{"compound": "low-density amorphous structure of InGaZnO4 at 4.75 grams per cubic centimetre", "system": "O atom (bonded to 1 In, 1 Ga and 2 Zn; 3.89 Å from the defect) at interstitial H (charge -1; as a hydroxyl; nearest metals Ga at 2.4 Å, Zn at 2.5 Å, In at 2.5 Å, Zn at 3.0 Å and In at 3.0 Å)", "method": "LAK on r2SCAN geometries", "remark": "such values missed their lab check; a learned potential made the glass; it may ionize in a larger cell; metals trap two of the electrons, and in HSE06 such forms are almost never as stable as charge +1", "¹⁷O quadrupolar coupling constant C_Q [MHz]": -2.54}